Ag6 Ca2 Sn1 [C2/m] / r2SCAN meta-GGA / ε′(633 nm): -13 / imaginary part of the dielectric function at 633 nm: 16
Cl12 Ge1 Sn5 [C2/m] / r2SCAN+rVV10 / E_form: -1.07 eV/atom
Ca3 Sr7 [C2/m] / r2SCAN meta-GGA / bulk modulus: 14 GPa
MgCrVS4 [Imma] / r2SCAN meta-GGA / m_e* along a: 1.1 mₑ / electron effective mass along the b axis: 1.4 mₑ / electron mass parallel to the c-axis: 1.5 mₑ
Fe1 Sc1 V1 [Imma] / r2SCAN meta-GGA / E_form: -0.05 eV/atom
C14H12F2N2O3 [P-1] / r2SCAN with spin–orbit coupling / valence-band spin splitting: 0.00 meV / coefficient α of the SOC-induced valence-band spin splitting: 0.00 eV Å / conduction-band spin splitting: 0.00 meV / linear spin-splitting coefficient of the conduction band: 0.00 eV Å
Ca8 Mg2 Rh1 [C2/m] / r2SCAN meta-GGA / ε′(633 nm): -7.4 / imaginary part of the dielectric function at 633 nm: 6.8
Cs2 F6 Tl1 V1 [R-3m] / HSE06 hybrid DFT / calculated band gap: 3.67 eV